Computed values

| crystal | symmetry | method | bulk modulus [GPa] | measured |
|---|---|---|---|---|
| NbMo2Al | Ama2 | PET-MAD-S 1.6 (machine-learned potential) | 177 | - |
| tetragonal Ca2 Cr1 O8 W1 | I$\bar{4}$m2 | PBEsol+U | 78 | - |
| monoclinic ordered Sn$_{0.5}$Ge$_{0.25}$Si$_{0.25}$ | C2/m | PET-OMAD-S (machine-learned potential) | 53 | - |
| tetragonal ordered Hg$_{0.5}$Cd$_{0.5}$Te | P$\bar{4}$m2 | DFT (PBE) | 42 | - |
| NbV2As | Ama2 | PET-OMAD-S (machine-learned potential) | 178 | - |
| rhombohedral Cd1 O3 Zr1 | R32 | DFT (PBEsol) | 151 | - |
| orthorhombic ordered Cd$_{0.75}$Zn$_{0.25}$Se$_{0.25}$S$_{0.75}$ | Pmm2 | DFT (PBE) | 54 | - |
| tetragonal N2 Ti1 V1 | P4/mmm | PET-OMat-S (machine-learned potential) | 282 | - |
| Ag5Hg | P3m1 | PET-OMat-S (machine-learned potential) | 76 | - |
| cubic C3 Ge5 | P$\bar{4}$3m | PET-OMat-S (machine-learned potential) | 125 | - |
| trigonal B3 Ga1 In2 N3 P3 | P31m | PET-OMat-S+D3(BJ) (machine-learned potential) | 140 | - |
| monoclinic ordered Sn$_{1.5}$Si$_{0.5}$GeN$_4$ | Pm | MACE-MPA-0+D3(BJ) (machine-learned potential) | 156 | - |
| HfTa2Si9C12 | P31m | PET-OMat-S (machine-learned potential) | 190 | - |
| orthorhombic ordered Sc$_{0.5}$In$_{0.5}$N | Pmm2 | SevenNet-l3i5 (machine-learned potential) | 180 | - |
| rhombohedral ordered In$_{0.5}$GaAl$_{0.5}$O$_3$ | R3 | DFT (PBEsol) | 203 | - |
| L12 Ni$_3$Fe | Pm$\bar{3}$m | DFT (PBE) | 197 | - |
| orthorhombic Co3 Ni2 Ru1 | Pmmm | PET-OMat-S (machine-learned potential) | 190 | - |
| rhombohedral ordered In$_{0.4}$Ga$_{0.6}$As$_{0.8}$Sb$_{0.2}$ | R3m | PET-OMAD-S (machine-learned potential) | 54 | - |
| orthorhombic Mo1 Si6 W2 | C222 | DFT (PBEsol) | 230 | - |
| orthorhombic Al1 As1 Ga2 P2 | Imm2 | DFT (PBEsol) | 80 | - |
| orthorhombic Ni1 S2 Ti1 | Imm2 | MACE-MPA-0 (machine-learned potential) | 94 | - |
| trigonal C2 Si1 W1 | P3m1 | DFT (PBEsol) | 234 | - |
| rhombohedral Al1 Ga1 In1 O6 Sc1 | R3 | DFT (PBEsol) | 200 | - |
| InN | F-43m | DFT (PBEsol) | 137 | InN (wurtzite, P63mc): bulk modulus = 125.5 GPa (X-ray diffraction) |
| monoclinic S10 Sn3 Ti2 | C2/m | MACE-MPA-0+D3(BJ) (machine-learned potential) | 48 | - |
| monoclinic Se4 V1 Zr1 | Pc | MACE-MPA-0 (machine-learned potential) | 39 | - |
| monoclinic C3 Mo1 W2 | Cm | SevenNet-l3i5 (machine-learned potential) | 388 | - |
| orthorhombic Al1 Ga1 N1 P1 | Pmm2 | MACE-MPA-0 (machine-learned potential) | 101 | - |
| trigonal As2 Cd1 Sr1 Zn1 | P3m1 | PET-OMAD-S (machine-learned potential) | 54 | - |
| tetragonal ordered Mo$_{0.5}$W$_{1.5}$Pt$_3$Au$_3$ | I4mm | MACE-MPA-0 (machine-learned potential) | 199 | - |
| Mg2Zn2SnSiO8 | Imm2 | rigid-ion Morse (force field) | 150 | - |
| monoclinic Ca4 O8 Pb1 Sn1 | P2/m | DFT (PBE) | 110 | - |